Computed values

According to PBE0-D3(BJ)/SMD//B3LYP-D4 with no outer waters, the aqueous conversion of [Cd(NO3)2(H2O)4] (pentagonal bipyramidal, singlet, ligand bound by 3 O) to [Cd(NO3)2(H2O)3] (pentagonal bipyramidal, singlet, ligand bound by 4 O) (balanced by liquid water; ligand, in any protonation state: nitrate) (remark: not checked against measurements) has a ΔG⦵ at 25 °C of -3.1 kJ mol⁻¹.
According to r2SCAN meta-GGA, an O vacancy near the interface of monoclinic HfO2(001) on amorphous SiO2 (2.6 Å into the monoclinic HfO2 layer from interface 2, 4-fold coordinated by Hf) (remark: one site in one model; the same calculation in HSE06 missed its lab check) has a (+2/+1) charge transition level above the VBM of monoclinic HfO2 of 3.07 eV and a (+1/0) charge transition level above the VBM of monoclinic HfO2 of 3.30 eV.
According to r2SCAN+rVV10, perovskite SrTiO3 with 3 Ba for Sr in 4 formula units (lowest arrangement found, stress-free, space group Pm) (remark: not checked against measurements; a lower form of the perovskite cell exists) has a max. O displacement from ideal site of 0.05 Å.
At the optB88-vdW//rev-vdW-DF2 level, A15 V3Al (remark: has imaginary modes; only collinear orders in a small cell were searched) shows a net magnetic moment per f.u. of 0.81 μ_B and a maximum magnetic moment on an individual atom of 0.25 μ_B.
At the B2GP-PLYP-D3(BJ)//ωB97X-D3(BJ) level, the reaction HfF2(NH2)(g) + e⁻ → HfF2⁻(g) + NH2(g) (remark: not checked against measurements) shows a thermodynamic threshold (T = 0 K) of 3.59 eV.
According to DFT (PBEsol), wurtzite AlN with Zn on 8.33% of the cation sites and Zr on 8.33% of the cation sites ((0001) film at 0% biaxial strain, one quasi-random Al40Zn4Zr4N48 cell) (remark: not checked against measurements) has a κ_⊥ (static, perpendicular to c, fixed strain) of 9.39 and a static dielectric constant along c at fixed strain of 12.59.
At the TASK level, V_S near the a-HfO2/1L-MoS2 interface (interface 2, 1.5 Å into the single-layer MoS2, bonded to 3 Mo) (remark: one site in one model; the same calculation in HSE06 missed its lab check) shows an E(+1/0) − E_v, 1L-MoS2 of 0.19 eV.
At the r2SCAN meta-GGA level, an O atom (bonded to 4 In; 3.91 Å from the defect) at interstitial H (charge +1; as a hydroxyl; nearest metals Zn at 2.3 Å, Zn at 2.5 Å, In at 2.6 Å, Zn at 2.9 Å and In at 2.9 Å) in a-In-Zn-O (cation ratio In:Zn = 1:1) (remark: not checked against measurements; a learned potential made the glass; without the cell's charged background, about 0.2 eV higher per unit of positive charge; with the core hole its sign may differ) shows an initial-state chemical shift of the O 1s binding energy from its mean in the defect-free film of -0.10 eV and a change in the atom's initial-state O 1s binding energy on introducing the defect of -0.03 eV.
According to r2SCAN with half a core hole, an O atom (neighbours Ga at 1.86 Å (which has 5 O), Zn at 1.88 Å (4 O), In at 2.20 Å (5 O); 3.08 Å from the defect) at an O vacancy (charge 0; the missing O was bonded to 3 In; nearest metals In at 1.8 Å, In at 2.0 Å, In at 2.6 Å, Ga at 3.4 Å and Ga at 4.0 Å) in amorphous 1:2:1 indium-gallium-zinc oxide (smeared by 1 eV, energy axis anchored to the peak position measured for ZnO) (remark: not checked against measurements; a learned potential made the glass; includes a lasting rearrangement of the glass) has a peak absorption cross section at the oxygen K edge (1st peak out of 4) of 0.75 Mb, a σ_peak (O K-edge, 2nd of 4 peaks) of 0.87 Mb, an oxygen K-edge X-ray absorption cross section at peak 3 of 4 of 0.90 Mb and an O K-edge NEXAFS peak height (absolute cross section, 4th of 4 peaks) of 0.77 Mb.
At the transition-state theory on r2SCAN+rVV10 level, butylamine adsorbed on non-crystalline HfO2 with 6.7 surface OH groups per square nanometer (1.19 nm² of surface per supercell) (remark: not checked against measurements; one patch of a glass that a learned potential made) shows an activation energy of non-dissociative desorption at 250 °C (Arrhenius) of 1.38 eV, a log10 of the prefactor of molecular desorption in s⁻¹ at 250 °C of 18.2, a decadic logarithm of the molecular desorption rate constant in s⁻¹ at 150 °C of 1.8, a decadic logarithm of the molecular desorption rate constant in s⁻¹ at 250 °C of 5.0, a decadic logarithm of the molecular desorption rate constant in s⁻¹ at 350 °C of 7.1 and a decadic logarithm of the molecular desorption rate constant in s⁻¹ at 450 °C of 8.6.
At the scalar-relativistic LDA level, an isolated pair of neutral Ne and Al atoms (lowest electronic state found, spin-unrestricted) (remark: unlike r2SCAN's) shows a number of spin-up minus spin-down electrons with the atoms 0.1 Å apart of 1.
According to scalar-relativistic MP2, a free pair of neutral niobium and tantalum atoms (head-on approach along the lowest potential curve found, at the stated c.m. energy) (remark: not checked against measurements; lacks spin-orbit coupling, which matters here) has a minimum approach distance at an energy of 100 eV of 1.139 Å.
According to RPBE//r2SCAN+rVV10, the reaction Ga(CH3)3(g) → Ga(CH3)2* + CH3* (dissociative adsorption; Ga(CH3)2 goes to the As atom and CH3 to the Al atom) at two bonded surface atoms (bare Al and bare As) on clean AlAs (110) (slab model with a 1.36 nm² lateral cell) (remark: not checked against measurements) has a reaction energy with the separated reactants as the zero of energy, to the product of -0.42 eV.
According to r2SCAN meta-GGA, the Cu-N pair (Cu on Al's site and interstitial N) in Al in Fm-3m (108-site supercell, 2.00 Å apart, sharing no host neighbours, N beside 3 Al) has a d_min(N-Al) of 1.84 Å.
At the r2SCAN-D4//ωB97X-D3(BJ) level, dissociative ionization of gas-phase SiOFBr by electron impact to give SiOBr⁺ + F + 2e⁻ (remark: not checked against measurements) shows a thermodynamic threshold (T = 0 K) of 15.10 eV.
According to LAK on r2SCAN geometries, InGaZnO4 in the R3m structure with 2.78% Se occupancy of the O positions (dopant density 1.4×10²¹ cm⁻³) (crystal with Ga and Zn in separate layers, periodic array of neutral dopants, site beside 1 Ga and 3 Zn, at the undoped r2SCAN lattice, site symmetry m, no spin-orbit coupling) (remark: not checked against measurements; another form is close in energy, and other methods may prefer it; the valence band edge is ill-defined) has a theoretical mean energy of the Se p level in the gap (above the valence band edge) of 0.27 eV, a theoretical bottom of the Se p level in the gap (above the valence band edge) of 0.04 eV, a theoretical top of the Se p level in the gap (above the valence band edge) of 0.49 eV, an occupancy of the Se p level in the band gap of 100 % and a share on Se of the Se p level in the gap of 31 %.
At the PBE0-D3(BJ)//ωB97X-D3(BJ) level, the gas-phase ion-pair formation e⁻ + InHEt → InEt⁺ + H⁻ + e⁻ (remark: not checked against measurements) shows a thermodynamic threshold (T = 0 K) of 7.68 eV.
At the rev-vdW-DF2 level, the band of the Si-H stretch of SiH bonded to three Si (2 modes per cell) at the reacting site after the step Si-H* + Hf(NEtMe)4 → Si-Hf(NEtMe)3* + HNEtMe on H-terminated Si(100)-(2×1) (one H per dimer atom) (computational cell 1.2 nm² in area) (remark: the product may have lower forms) shows a ⟨d⟩ of the stretching bonds of 1.509 Å.
At the r2SCAN meta-GGA level, a Zn atom (bonded to 4 O; to 5 O without the defect; 2.63 Å from the defect) at an O vacancy holding one H (charge +1; as H on metal; the missing O was bonded to 2 In, 1 Ga and 1 Zn; nearest metals Ga at 1.7 Å, In at 2.1 Å, In at 2.6 Å, Zn at 2.6 Å and Ga at 3.7 Å) in amorphous 1:3:2 indium-gallium-zinc oxide (remark: such values missed their lab check; a learned potential made the glass) shows a ⁶⁷Zn NMR quadrupolar coupling parameter C_Q of 26.1 MHz and a η (EFG) of 0.12.
According to PBE0-D3(BJ), the gas-phase reaction TaCl4(OiPr) → TaCl4(OH) + propene (remark: not checked against measurements) has a ΔH‡ (298 K), one step of 161.0 kJ mol⁻¹ and a Δ‡S (one step, 298 K, 1 bar) of 11 J/(mol K).
At the r2SCAN-D4/SMD//B3LYP-D4 with 12 explicit outer waters level, the aqueous equilibrium [Zn(H2O)6]²⁺ + CH4N2S ⇌ [Zn(CH4N2S)(H2O)5]²⁺ + H2O (ligand, in any protonation state: thiourea) (remark: the same calculation in ωB97M-V/SMD missed its lab check; the method's mean absolute error on like measurements is 1.9 log units; a structure keeps a stray imaginary mode) shows a log K for binding at 25 °C of -0.8.
At the r2SCAN meta-GGA level, an In atom (bonded to 5 O and 1 H; to 6 O without the defect; 2.09 Å from the defect) at an O vacancy holding one H (charge -1; as H on metal; the missing O was bonded to 1 In and 2 Ga; nearest metals In at 1.5 Å, Ga at 1.7 Å, Ga at 2.7 Å, Ga at 3.5 Å and In at 3.7 Å) in amorphous In-Ga oxide (In:Ga = 1:1) (remark: not checked against measurements; a learned potential made the glass; metals trap two of the electrons, and in HSE06 such forms are almost never as stable as charge +1; without the cell's charged background, about 0.2 eV higher per unit of positive charge; with the core hole its sign may differ) shows an initial-state chemical shift of the In 1s binding energy from its mean in the defect-free film of 0.24 eV and a change in the atom's initial-state In 1s binding energy on introducing the defect of -0.08 eV.
At the LAK on r2SCAN geometries level, an O atom (neighbours Ga at 1.85 Å (which has 3 O), Ga at 1.89 Å (4 O), In at 2.13 Å (6 O); 3.24 Å from the defect) at an O vacancy (charge +1; the missing O was bonded to 2 Ga and 1 Zn; nearest metals Ga at 2.3 Å, Zn at 2.7 Å, Ga at 3.2 Å, Ga at 3.3 Å and Zn at 3.5 Å) in amorphous-phase InGaZnO4 (remark: not checked against measurements; a learned potential made the glass; this form is never the stable one in HSE06) shows an A_iso(¹⁷O) of -48.8 MHz, a principal value of A(¹⁷O) with the smallest magnitude of -38.3 MHz, a principal value of A(¹⁷O) with the second-largest magnitude of -38.6 MHz and an oxygen-17 principal hyperfine parameter A of largest magnitude of -69.5 MHz.
According to r2SCAN-D4//ωB97X-D3(BJ), the vapor-phase conversion of MoO2I2 and Al(CH3)2Cl into MoO2ClI and Al(CH3)2I by exchange of ligands (remark: not checked against measurements) has a heat of reaction ΔH at 298 K of 13.4 kJ mol⁻¹.